Simulation summary

ZrTiNbN4 [Amm2, #38] / DFT-r2SCAN / magnetic moment per atom: 0.00 μB per atom
Dy5Cd [C2/m] / DFT-r2SCAN (remark: 4f moments left out; the magnetic order is undecided) / magnetic moment per atom: 0.10 μB per atom
NaZnAs [P4/nmm] / r²SCAN+rVV10 / magnetic moment per atom: 0.00 μB per atom
KAgSrNb6Cl18 [R3, #146] / DFT-HSE06 / magnetic moment per atom: 0.00 μB per atom